Simulation summary

cyclo[C(CH2CH3)(O)CHCHCHCHCH]* + * → cyclo[C(CH2CH3)(O)CCHCHCHCH]* + H* over Mo(321) | rev-vdW-DF2 (remark: this method missed its lab check) | activation barrier from the adsorbed reactant 0.88 eV
wurtzite AlN co-doped with Zn (4.17% of cation sites) and Zr (4.17% of cation sites), cell and ions relaxed to zero stress, single Al44Zn2Zr2N48 SQS cell | r²SCAN+rVV10 (remark: not checked against measurements) | lattice constant a 3.133 Å | lattice constant c 4.997 Å
clean (0001) surface of ruthenium, reaction HfCp(NMe2)3 → C11H22HfN3* + H* (by C-H scission; HfCp(NMe2)3 = (cyclopentadienyl)tris(dimethylamido)hafnium) at a full inhibitor layer of pivalic acid (bound by tBuCOOH → C5H9O2* + ½ H2; 3.8 per nm²), surface cell area 1.57 nm² | optB88-vdW//r²SCAN+rVV10 (remark: not checked against measurements) | transition-state energy (relative to the separated reactants) 1.36 eV | activation barrier (from the adsorbed state) 2.19 eV | shift of the transition-state energy by the inhibitor (inhibited less uninhibited surface, each at its best site) 3.53 eV
hydroxylated α-Al2O3 substrate, (0001) face, bridging OH site density 15.3 nm⁻², reaction O-H* + O-WF5* → (O)2WF4* + HF (later ligand exchange; following O-H* + WF6 → O-WF5* + HF; the grafted W is bonded to one O of the surface), 1.37 nm² supercell | RPBE//r²SCAN+rVV10 (remark: not checked against measurements) | reaction energy (to the separated products) 0.41 eV | reaction energy (to the adsorbed products, before desorption) 0.02 eV | desorption energy of the gaseous product 0.39 eV
an isolated pair of neutral Ag and Ta atoms, lowest electronic state found, relative to the separate atoms | scalar-relativistic Hartree-Fock (remark: not checked against measurements; lacks spin-orbit coupling, which matters here) | interaction energy (1.1 Å apart) 154.4 eV | interaction energy (1.2 Å apart) 98.77 eV | interaction energy (1.3 Å apart) 64.06 eV | interaction energy (1.4 Å apart) 42.24 eV | interaction energy (1.5 Å apart) 28.20 eV | interaction energy (1.6 Å apart) 19.12 eV
SiO2(101) (α-cristobalite, 4.9 Si–CH3 nm⁻²), surface Si atom (bonded to 4 O; 2.8 Å below the surface's top heavy atom; one of 4 alike) | HSE06 ΔSCF on r²SCAN+rVV10 geometries (remark: its lab check passed, but had no case like this) | core-level Si 2p3/2 binding energy (from the vacuum level, calibrated to one measured line) 107.51 eV
dissociative attachment process e + COF2 → O⁻ + CF2 in the gas phase | PBE0-D3(BJ)//ωB97X-D3(BJ) (remark: not checked against measurements) | thermochemical threshold energy at 0 K 5.54 eV
hydroxylated monoclinic HfO2(-111), with 2.3 terminal OH and 2.3 bridging OH per nm², Hf atom (in C13H17Hf; bonded to 11 C, and to O of the surface) of the adsorbed product of the step O-H* + Hf(MeCp)2Me(OMe) → O-Hf(MeCp)2Me* + MeOH, coverage 0.76 per nm² | r²SCAN ΔSCF on r²SCAN+rVV10 geometries (remark: its lab check passed, but had no case like this; the product may have lower forms; less sure for a transition metal in a compound) | core-level Hf 4f7/2 binding-energy shift (relative to the substrate's own line) -0.74 eV | initial-state part of the Hf 4f7/2 shift (relative to the substrate's own line) -0.54 eV | final-state (screening) part of the Hf 4f7/2 shift (relative to the substrate's own line) -0.20 eV
gas-phase reaction of RhCl(PF3)2 with H2 giving the oxidative-addition product RhH2Cl(PF3)2 | PW6B95-D3(BJ)//ωB97X-D3(BJ) (remark: the same calculation in ωB97M-V missed its lab check on transition metals' reaction enthalpies) | reaction enthalpy at 298 K -24.8 kJ/mol
amorphous SiBCN with 8% H (modelled as Si28B24N54C8H10), reaction Si-N + NH3 → Si-NH2 + H-N of one molecule with one Si-N bond, at one 1.71 Å bond picked for a low transition state, with the attacked Si bonded to 2 N and 1 C, and the leaving N to 3 Si at angles of 112° and 114° to the bond | r²SCAN+rVV10 (remark: not checked against measurements; the glass is a bond-switching model; this glass's gap and easiest reactions may be those of defects) | energy of the molecule beside the bond before it reacts (relative to the free gas and the empty glass) -1.88 eV
a-InGaZnO4 obtained at a quenching rate of 270 K ps⁻¹, Zn atom (neighbours O at 1.91, 1.96, 1.99 and 2.03 Å; nearest metal Zn at 3.05 Å), sample 6, generated by quenching, no defect introduced | r²SCAN ΔSCF (remark: not checked against measurements; a learned potential made the glass) | core-level Zn 2p binding-energy shift (relative to its element's mean in the defect-free film) -0.53 eV
Mo at the Σ5 (210)[001] symmetric tilt grain boundary of Rh (fcc), occupying Rh lattice sites, 3.1 solutes per nm² | PBEsol + Landauer transport (remark: the same calculation in r2SCAN missed its lab check on pure metals' clean boundaries; may not be converged) | specific resistance added to the clean boundary's 0.131 fΩ m² | specific resistance 0.449 fΩ m² | mean electron reflection probability 51.2 % | Landauer conductance per area 1.142 ×10¹⁵ S/m²
scandium trialuminide in Pm-3m, no. 221, superlattice intrinsic stacking fault on (111), displacement 1/3[-1-12], 3% out-of-plane compression, constant-stress work term included | DFT-r2SCAN (remark: rough) | expansion normal to the fault -0.12 Å
clean NiSi(010) (Pnma setting, b the shortest axis), Cl atom (in BCl2; bonded to B) of reacted BCl3 (split into BCl2 (on Ni and Si) and Cl (on Si)), adsorption density 0.89 nm⁻² | PBEsol ΔSCF on r²SCAN+rVV10 geometries (remark: its lab check passed, but had no case like this; the thin slab distorts; the surface is metastable, as it has a lower form; other products may be lower) | core-level Cl 2p3/2 binding energy (from the Fermi level, calibrated to one measured line) 198.55 eV
Si(001)-(2×1):H surface, apart from the reacting sites, reaction H* + Br* → HBr(g) (recombinative desorption) at neighbouring atoms of two dimers in one row (Si-H and Ge-Br), 2.36 nm² supercell | rev-vdW-DF2//r²SCAN+rVV10 (remark: not checked against measurements) | reaction energy (to the separated products) 2.77 eV
hafnium tritelluride in P21/m, no. 11, r2SCAN-relaxed structure, b < a < c | HSE06 + Boltzmann transport with a constant mean free path (remark: the same calculation in r2SCAN missed its lab check; without dispersion, so weakly bound layers or chains may lie too far apart; so anisotropic that a polycrystal's value can lie far from the mean; numerically unsure, as it hardly conducts in one direction) | ordinary weak-field Hall coefficient at 295 K (negative if electron-like) (averaged over directions) -29.1 ×10⁻¹⁰ m³/C